Computed values

[LDA] tetragonal Fe₂ZnAl (I4/mmm), spins alternating (110) planes: net spin moment = 0.22 μB/atom
[WC] Cu3MnSe2S2 (Cmm2): net spin moment = 0.25 μB/atom